Formula; Space group; Case; Functional; Remark; Ionization potential [eV]; experiment
orthorhombic MgSiN2; Pna21; (010) surface, 12.9 Å film; DFT-r2SCAN; -; 5.7; -
SnGeSe2; Pmc2_1; two-dimensional structure, 2 layers; rev-vdW-DF2; doubtful; 4.9; -
wurtzite InP (11-20) surface; -; 4.2 Å film; vdW-DF-cx; -; 5.5; InP (F-43m): ionisation energy = 5.7 eV (photoemission threshold)
chalcopyrite CuInS2 (110) surface; I-42d; 7.8 Å film; HSE03; -; 5.7; CuInS2 (I-42d): ionisation energy = 5.05 eV
In2O3; C2/m; (100) surface, 5.8 Å film; DFT-PBE; -; 6.3; In2O3 (Ia-3): ionisation energy = 8.15 eV
HfSnO4 (100) surface; Cmmm; 13.7 Å film; DFT-PBE; -; 7.5; -
NbMoReS6; Cm; two-dimensional structure, 2 layers; r²SCAN+D3(BJ); doubtful; 5.5; -
In4AlP3Sb2; R3m; (11-20) surface, 8.6 Å film; DFT (LDA); -; 5.1; -